Simulation summary

tetragonal Br4 Cl1 Cs2 Hf1 I1 (I4mm) | PBEsol | hole conductivity effective mass (directional harmonic mean) 0.791 mₑ | Voigt–Reuss–Hill shear modulus 5.89 GPa | Hill Young's modulus EH 14.88 GPa | elastic stiffness constant C11 18.77 GPa | elastic stiffness constant C12 4.79 GPa | elastic stiffness constant C13 7.76 GPa